formula & space group & functional & remark & theoretical electronic band gap [eV] \\
\hline
VWP2 (vanadium tungsten phosphide) & #26 & optB88-vdW & - & 0.00 \\
Mg2Cd2ZnTe5 (magnesium cadmium zinc telluride) & #160 & HSE06 & - & 2.04 \\
TlSeO3F & P21/m & PBE0 & - & 3.33 \\
LaBr2I & #63 & LDA & doubtful: it relaxed to a cell whose proportions differ from the given one's by over 8% & 2.03 \\
Pb2CdS2Se & #164 & HSE06 & - & 1.17 \\
Hf3ZrTi2Au3Cu3 & #35 & BEEF-vdW & - & 0.00 \\
LiZrNO & #187 & DD-RSH-CAM & - & 3.28 \\
intermetallic Rh3Ga & #221 & HSE06 & - & 0.00 \\